Computed values

H diffusion along the coincidence interface of Rh(111) with N-terminated wurtzite AlN(000-1), matched at 4:3 surface cells, rotated by 30°, AlN strained by -0.1% and -0.1% / r²SCAN (remark: this method missed its lab check; an idealized interface) / relative energy of substitutional H, referenced to the most stable H state there 0.19 eV / energy penalty for interstitial occupancy by H relative to its most stable state there 0.00 eV